First-principles data

When Mg2RuH6 in Fm-3m (-1% uniaxial strain along [111]) is calculated with GGA-PBEsol, the energy relative to the unstrained cell is 0.442 meV/atom and the uniaxial stress, positive in tension is -1.413 GPa. We ran HSE12s on Y8C2BiPb3 in Amm2 (-0.8% biaxial strain in the (001) plane) and found that its density of states within about 0.4 eV of the Fermi level is 0.418 states/eV per atom. When Mg4Co in Ibam is calculated with PET-OMat-S (machine-learned potential), the energy of formation is 0.06 eV/atom. We ran vdW-DF on LiScSn2O6 in R3 and found that its energy of formation is -2.25 eV/atom. We ran GGA-PBEsol on Ti5Rh4Co in P4/mmm and found that its density of states within about 0.2 eV of the Fermi level is 1.163 states/eV per atom and its spin polarisation near the Fermi level is -0.33 %. When PtRb4As2 in R-3m (6 GPa) is calculated with r²SCAN, the computed band gap is 0.00 eV. We ran HSE on CdAgPS4 in I-4 and found that its volume is 24.8 Å³/atom. We ran r²SCAN on CoNi4Pt5 in P4/mmm (strained +3.6% in shear between [110] and [001]) and found that its density of states within about 0.2 eV of the Fermi level is 0.965 states/eV per atom, its spin polarisation near the Fermi level is -61.24 % and its largest spin moment on one atom is 2.140 μB. We ran r²SCAN on In2Cd4Ca3 in C2/m and found that its mean distance from the Cd site to its first shell of neighbours is 3.148 Å. We ran MACE-MPA-0 (machine-learned potential) on RhFe2Cr in I-4m2 and found that its lowest optical phonon at the zone centre (negative if imaginary) is 142.7 cm⁻¹. When NiPtBa2O6 in Fm-3m is calculated with r2SCAN-L, the computed band gap is 0.00 eV. When CaCoF6 in R-3m (on the lattice of BaCoF6) is calculated with r²SCAN, the mean distance to the nearest neighbour is 1.983 Å and the mean distance from the Ca site to its 12 nearest neighbours is 2.810 Å.